DFT results

When the etch step (*O)3Si(CH3) + HF(g) + H2O(g) → (*O)3SiF + CH4(g) + H2O(g) (HF replacing CH3, with H2O as the proton's relay) on α-cristobalite SiO2(101) surface with 4.9 single silanols/nm² (1.63 nm² surface cell) is calculated with rev-vdW-DF2//r2SCAN+rVV10 (remark: r2SCAN+rVV10 missed its lab check on barriers; a higher saddle may lie on the way; a lower path may exist; other bonds change too), the E_act (adsorbed reactants → TS) is 2.12 eV, the transition-state energy relative to the separated reactants is 0.80 eV and the E(TS) − E(adsorbed products) is 2.49 eV.